First-principles data

Within DFT-PBEsol, Hf₃AuCu₂ [P4/mmm] is found to have a B_0 of 148 GPa.